Simulation summary

gas-phase dissociation ZnMe2(PMe3) → ZnMe(PMe3) + CH3; r2SCAN-D4//ωB97X-D3(BJ) (remark: not checked against measurements); energy required to break the bond at T = 0 K 2.88 eV
gas-phase dissociation Zr(NEt2) → Zr + NEt2; PBE0-D3(BJ)//ωB97X-D3(BJ) (remark: not checked against measurements; a ground state's spin is unsure; an atom's spin-orbit lowering may be too small); energy required to break the bond at T = 0 K 3.46 eV
unimolecular decomposition of GeOI(g) to GeO(g) and I(g); B2GP-PLYP-D3(BJ)//ωB97X-D3(BJ) (remark: not checked against measurements); energy required to break the bond at T = 0 K 0.19 eV
gas-phase dissociation GaCl2(NMe2) → GaCl2 + NMe2; ωB97M-V//ωB97X-D3(BJ) (remark: not checked against measurements); energy required to break the bond at T = 0 K 3.13 eV
unimolecular decomposition of NbF4(g) to NbF3(g) and F(g); B2GP-PLYP-D3(BJ)//ωB97X-D3(BJ) (remark: not checked against measurements; a ground state's spin is unsure); energy required to break the bond at T = 0 K 5.70 eV
the gas-phase dissociation SiCl2(OMe2) → SiCl2 + Me2O; ωB97M-V//ωB97X-D3(BJ) (remark: not checked against measurements); energy required to break the bond at T = 0 K 0.66 eV
RuF(CO)2 → RuF(CO) + CO (gas phase); PBE0-D3(BJ)//ωB97X-D3(BJ) (remark: not checked against measurements); energy required to break the bond at T = 0 K 2.38 eV
the gas-phase dissociation InMe2(SiCl3) → InMe(SiCl3) + CH3; PBE0-D3(BJ)//ωB97X-D3(BJ) (remark: not checked against measurements); energy required to break the bond at T = 0 K 2.57 eV
gas-phase dissociation AlH(NEtMe) → AlH + NEtMe; B2GP-PLYP-D3(BJ)//ωB97X-D3(BJ) (remark: not checked against measurements); energy required to break the bond at T = 0 K 2.51 eV
RuH2(PF3)2 → RuH2(PF3) + PF3 (gas phase); PBE0-D3(BJ)//ωB97X-D3(BJ) (remark: not checked against measurements); energy required to break the bond at T = 0 K 1.76 eV
gas-phase dissociation Ru(allyl)I(CO)3 → Ru(allyl)I(CO)2 + CO; PBE0-D3(BJ)//ωB97X-D3(BJ) (remark: not checked against measurements); energy required to break the bond at T = 0 K 1.51 eV
gas-phase dissociation SiMeI3 → SiI3 + CH3; r2SCAN-D4//ωB97X-D3(BJ) (remark: not checked against measurements); energy required to break the bond at T = 0 K 3.28 eV
the gas-phase dissociation GeMe3(NSi2H6) → GeMe3 + NSi2H6; ωB97M-V//ωB97X-D3(BJ) (remark: not checked against measurements); energy required to break the bond at T = 0 K 4.18 eV
the gas-phase dissociation NEt → C2H5 + N, parent molecule: ethylnitrene; ωB97M-V//ωB97X-D3(BJ) (remark: not checked against measurements); energy required to break the bond at T = 0 K 3.19 eV
unimolecular decomposition of SiF2Cl(g) to SiFCl(g) and F(g); B2GP-PLYP-D3(BJ)//ωB97X-D3(BJ) (remark: not checked against measurements); energy required to break the bond at T = 0 K 4.60 eV
gas-phase dissociation MoMe(CO) → MoMe + CO; ωB97M-V//ωB97X-D3(BJ) (remark: not checked against measurements); energy required to break the bond at T = 0 K 0.92 eV
unimolecular decomposition of BCl3(OH2)(g) to BCl2(OH2)(g) and Cl(g); ωB97M-V//ωB97X-D3(BJ) (remark: not checked against measurements); energy required to break the bond at T = 0 K 5.08 eV
the gas-phase dissociation SnMe2(OMe)2 → SnMe(OMe)2 + CH3; r2SCAN-D4//ωB97X-D3(BJ) (remark: not checked against measurements); energy required to break the bond at T = 0 K 2.55 eV
unimolecular decomposition of SOI2(g) to SOI(g) and I(g); PBE0-D3(BJ)//ωB97X-D3(BJ) (remark: not checked against measurements); energy required to break the bond at T = 0 K 1.09 eV
gas-phase dissociation EtCOMe → CH3C(O)CH2 + CH3, parent molecule: 2-butanone; PBE0-D3(BJ)//ωB97X-D3(BJ) (remark: not checked against measurements); energy required to break the bond at T = 0 K 3.47 eV
gas-phase dissociation AlH2(NHtBu) → AlH2 + NHtBu; CCSD(T)//ωB97X-D3(BJ) (remark: not checked against measurements); energy required to break the bond at T = 0 K 4.42 eV
the gas-phase dissociation CHBrI2 → CHBrI + I; B2GP-PLYP-D3(BJ)//ωB97X-D3(BJ) (remark: not checked against measurements); energy required to break the bond at T = 0 K 1.93 eV
the gas-phase dissociation In(dmp) → In + dmp, dmp: 3-dimethylaminopropyl; B2GP-PLYP-D3(BJ)//ωB97X-D3(BJ) (remark: not checked against measurements); energy required to break the bond at T = 0 K 2.53 eV
gas-phase dissociation Se(iPr) → Se + iPr; B2GP-PLYP-D3(BJ)//ωB97X-D3(BJ) (remark: not checked against measurements); energy required to break the bond at T = 0 K 2.50 eV
the gas-phase dissociation CHClI → CClI + H; B2GP-PLYP-D3(BJ)//ωB97X-D3(BJ) (remark: not checked against measurements); energy required to break the bond at T = 0 K 3.79 eV
gas-phase dissociation SiH2(NEtMe) → SiH(NEtMe) + H; CCSD(T)//ωB97X-D3(BJ) (remark: not checked against measurements); energy required to break the bond at T = 0 K 2.10 eV
the gas-phase dissociation RuOBr → RuBr + O; ωB97M-V//ωB97X-D3(BJ) (remark: not checked against measurements; unsure, as CCSD(T) disagrees; a ground state's spin is unsure); energy required to break the bond at T = 0 K 4.32 eV
unimolecular decomposition of SeCl(SH)(g) to Se(SH)(g) and Cl(g); r2SCAN-D4//ωB97X-D3(BJ) (remark: not checked against measurements); energy required to break the bond at T = 0 K 2.40 eV
the gas-phase dissociation WO(NH2)2 → W(NH2)2 + O; PBE0-D3(BJ)//ωB97X-D3(BJ) (remark: not checked against measurements; a ground state's spin is unsure); energy required to break the bond at T = 0 K 7.73 eV
MoCl3(NH2) → MoCl3 + NH2 (gas phase); PBE0-D3(BJ)//ωB97X-D3(BJ) (remark: not checked against measurements); energy required to break the bond at T = 0 K 3.03 eV
dissociation of gaseous Cu(OAc) into Cu and OAc; ωB97M-V//ωB97X-D3(BJ) (remark: not checked against measurements); energy required to break the bond at T = 0 K 3.57 eV
unimolecular decomposition of Hf(O)H(g) to HfO(g) and H(g); PBE0-D3(BJ)//ωB97X-D3(BJ) (remark: not checked against measurements); energy required to break the bond at T = 0 K 2.33 eV